First-principles data

Within HSE06, Si vacancy in freestanding monolayer WSi2N4 (remark: an unsure charge correction; such values missed their lab check) is found to have a (-/2-) double acceptor level above the valence band of 1.03 eV, a (-/2-) double acceptor level below the conduction band of 1.60 eV and an ε(-1/-2) vs. vacuum of -4.45 eV.
interstitial O in amorphous Ga-Zn oxide (Ga:Zn = 2:1) (at a site where it rests at charge 0 as a peroxide ion, with O bonded to Ga at 2.06 Å, Ga at 2.22 Å, and O bonded to Ga at 1.95 Å, Ga at 2.08 Å) was studied in r2SCAN (remark: a learned potential made the glass; not checked against measurements, and a related check on crystals missed; one site in one model), where its (0/2-) transition level above the valence band equals 0.50 eV.